Calculated properties

* Li<sub>2</sub>SiSe<sub>3</sub> (Cmc2<sub>1</sub>): derived from AMSET without the carriers' screening of phonons (r²SCAN's bands fitted to HSE06's, with spin-orbit coupling), and from the phonons' Boltzmann equation (r²SCAN) peak figure of merit with electrons at 600 K for the lattice scaled from 300 K 0.231
* Cu<sub>2</sub>ZnGeTeS<sub>3</sub> (P1), temperature: 600, bands: hse06, carriers: electrons, doping: 19: derived from AMSET without the carriers' screening of phonons (r²SCAN's bands fitted to HSE06's, with spin-orbit coupling), and from the phonons' Boltzmann equation (r²SCAN) peak figure of merit with electrons at 600 K for the lattice scaled from 300 K 0.23